DFT results

| compound | space group | functional | result |
|---|---|---|---|
| Ca3NiSn4 | Pmmn | r2SCAN | ρ × λ (worst axis) 30.8 ×10⁻¹⁶ Ω m² |
| Y2Ti2Ge2N | I4/mmm | r2SCAN | nearest-neighbour Ti–N distance 2.06 angstrom; nearest-neighbour Y–N distance 2.52 angstrom; nearest-neighbour Ti–Ge distance 2.81 angstrom |
| TaAgAu | P4/nmm | r2SCAN | unscreened Drude plasma frequency ħω_p 5.63 eV; minimum unscreened plasma energy over polarizations 3.80 eV; LSPR quality factor −ε′/ε″ (λ = 633 nm) 0.56; total solar absorptance of an opaque surface 33 %; visible transmittance T_vis at a film thickness of 10 nm 24 %; width of the hyperbolic frequency range 0.00 eV |
| Rb2Ni3F8 | C2/m | r2SCAN+U | effective DOS Nv (T = 300 K) 5.6e+20 per cm³; spacing between the uppermost valence band and the next one of like spin 0.08 eV; energy separation between the spin-up and spin-down valence-band maxima 0.01 eV |